Computed values

At the HSE06 (partly with r2SCAN force constants) + T-matrix and Boltzmann transport level, an As_O center in alpha-gallium sesquioxide [R-3c] (q = +5, As relaxed off-site to a vacancy–interstitial-like geometry, no electron–phonon scattering, isotropic average) (remark: the same calculation in r2SCAN missed its lab check on dopants that give free carriers; the defect's scattering is probably a little low; rough, as a distortion around the defect is nearly unstable) shows a κ_lat(300 K) at a defect concentration of 1×10¹⁷ cm⁻³ of 14.7 W/mK, a κ_ph (T = 300 K, n_def = 1 × 10¹⁸ cm⁻³) of 14.5 W/mK, a κ_L at room temperature with 1 × 10¹⁹ defects/cm³ of 13.0 W/mK and a lattice thermal conductivity at room temperature for a defect concentration of 1 × 10²⁰ cm⁻³ of 7.91 W/mK.

At the PBEsol (partly with r2SCAN force constants) + T-matrix and Boltzmann transport level, an As_Si center in β-trisilicon tetranitride (q = -3, As relaxed off-site to a vacancy–interstitial-like geometry, no electron–phonon scattering, isotropic average) (remark: the same calculation in r2SCAN missed its lab check on dopants that give free carriers; the defect's scattering is probably a little low; rough, as it's largely extrapolated to long waves; this method makes the pure crystal's conductivity far too high) shows a lattice part of the thermal conductivity at room temperature with 1 × 10²¹ defects per cm³ of 17.7 W/mK.

At the r2SCAN + T-matrix and Boltzmann transport level, Al on Sn's site in rutile SnO2 [P42/mnm] (neutral, 1 unpaired electron, 1e20 defects/cm³, averaged over directions) (remark: this method missed its lab check; leaves out scattering by the defect's spin or reorientation; sensitive to a small gap between the defect's levels) shows a lattice thermal conductivity κ_L at room temperature in the mass-only approximation for defect scattering of 40.6 W/mK and a κ_L (300 K, defect IFC perturbation only) of 31.8 W/mK.

At the r2SCAN + T-matrix and Boltzmann transport level, a Ni_Si center in diamond cubic elemental silicon (defect charge -1, spin moment 1 μ_B, phonon-electron scattering not included) (remark: this method missed its lab check on dopants that give free carriers; leaves out scattering by the defect's spin or reorientation; rough, as it's largely extrapolated to long waves; rough, as its electronic state depends on the k-points; sensitive to a small gap between the defect's levels) shows a lattice part of the thermal conductivity at room temperature with 1 × 10²¹ defects per cm³ of 11.9 W/mK.

According to HSE06 (partly with r2SCAN force constants) + T-matrix and Boltzmann transport, a Ca_C center in 3C-carborundum [F-43m] (defect charge +2, Ca in a relaxed off-site position, scattering by free carriers excluded) (remark: the same calculation in r2SCAN missed its lab check on dopants that give free carriers; the defect's scattering is probably a little low; may not be converged in the phonon mesh; from a small supercell, whose images affect the defect strongly) has a κ_lat(300 K) at a defect concentration of 1×10¹⁷ cm⁻³ of 537 W/mK, a κ_ph (T = 300 K, n_def = 1 × 10¹⁸ cm⁻³) of 510 W/mK, a κ_L at room temperature with 1 × 10¹⁹ defects/cm³ of 387 W/mK and a lattice thermal conductivity at room temperature for a defect concentration of 1 × 10²⁰ cm⁻³ of 187 W/mK.

According to r2SCAN + T-matrix and Boltzmann transport, interstitial B in wurtzite GaN [P63mc] (charge +1, no free-carrier scattering, 1e20 defects/cm³, averaged over directions) (remark: this method missed its lab check on dopants that give free carriers; the defect's scattering is probably a little low) has a lattice thermal conductivity (T = 300 K, boundary mean free path Λ_b = 20 nm) of 16.0 W/mK, a lattice thermal conductivity (T = 300 K, boundary mean free path Λ_b = 100 nm) of 34.9 W/mK and a lattice thermal conductivity (T = 300 K, boundary mean free path Λ_b = 1000 nm) of 67.6 W/mK.

According to HSE06 (partly with r2SCAN force constants) + T-matrix and Boltzmann transport, a Zn_i center in cubic gallium monoarsenide (charge state +1, 1 unpaired electron, free-carrier scattering neglected, defect concentration 1 × 10²⁰ cm⁻³) (remark: the same calculation in r2SCAN missed its lab check on dopants that give free carriers; the defect's scattering is probably a little low; leaves out scattering by the defect's spin or reorientation; from a small supercell, whose images affect the defect strongly) has a lattice thermal conductivity (T = 300 K, boundary mean free path Λ_b = 20 nm) of 5.70 W/mK, a lattice thermal conductivity (T = 300 K, boundary mean free path Λ_b = 100 nm) of 11.0 W/mK and a lattice thermal conductivity (T = 300 K, boundary mean free path Λ_b = 1000 nm) of 18.8 W/mK.

At the PBEsol (partly with r2SCAN force constants) + T-matrix and Boltzmann transport level, a Cu_i center in diamond (carbon) (charge state -2, 1 unpaired electron, free-carrier scattering neglected, defect concentration 1 × 10²⁰ cm⁻³) (remark: the same calculation in r2SCAN missed its lab check on dopants that give free carriers; leaves out scattering by the defect's spin or reorientation; from a small supercell, whose images affect the defect strongly) shows a lattice thermal conductivity (T = 300 K, boundary mean free path Λ_b = 20 nm) of 55.7 W/mK, a lattice thermal conductivity (T = 300 K, boundary mean free path Λ_b = 100 nm) of 124 W/mK and a lattice thermal conductivity (T = 300 K, boundary mean free path Λ_b = 1000 nm) of 200 W/mK.

At the r2SCAN + T-matrix and Boltzmann transport level, Nb on Zn's site in ZnInGaO4 [R3m] (ordered model, charge +3, no free-carrier scattering, 1e20 defects/cm³) (remark: this method missed its lab check on dopants that give free carriers; the defect's scattering is probably a little low; the real, disordered material conducts heat much less well) shows a lattice thermal conductivity along the c axis at room temperature of 12.8 W/mK.

At the HSE06 (partly with r2SCAN force constants) + T-matrix and Boltzmann transport level, La on B's site in BN [F-43m] (charge +2, no free-carrier scattering) (remark: the same calculation in r2SCAN missed its lab check on dopants that give free carriers; the defect's scattering is probably a little low; rough, as it's largely extrapolated to long waves; from a small supercell, whose images affect the defect strongly) shows a lattice part of the thermal conductivity at room temperature with 1 × 10²¹ defects per cm³ of 63.0 W/mK.